DFT results

compound	system	functional	remark	solute binding energy relative to a substitutional site in bulk Ru, negative if bound [eV]
W at the (21-31) twin boundary in hcp Ru	substituting for Ru 2.9 Å from the boundary plane, one solute atom per 0.93 nm²	r2SCAN meta-GGA	this method missed its lab check	-0.09
tungsten at the coincidence-lattice interface of ruthenium (0001) with the nitrogen-terminated (111) face of TiN	substituting for Ru 3.0 Å from the interface plane, one solute atom per 1.01 nm², matched at 16:13 surface cells, rotated by 13.9°, TiN strained by 0.3% and 0.3%	r2SCAN meta-GGA	not checked against measurements; an idealized interface, with no sites tried inside the TiN	-0.37